Calculated properties

hexagonal Hf3IrAu2Al3 (P-62m), (10-10) surface plane, 17.3 Å thick
functional: SG4
workfunction: 3.6 eV

tetragonal TaRuCo2 (I4/mmm)
functional: MACE-MPA-0 (machine-learned potential)
lowest zone-centre optic mode frequency (negative when imaginary): 115.4 cm^-1